the reaction SiHBr2* → SiHBr* + Br* on Si-terminated hexagonal MoSi2(10-11) was studied in harmonic transition-state theory on RPBE//rev-vdW-DF2 (remark: the surface itself rearranges; the path may not begin at the reactant's pose), where its log10 of the backward rate constant in s⁻¹ (300 °C, per site at unit coverages) equals 4.8.